compound	space group	functional	bulk modulus [GPa]
monoclinic Cs<sub>4</sub>NiO<sub>4</sub>Pd	C2/m, No. 12	r2SCAN+rVV10	64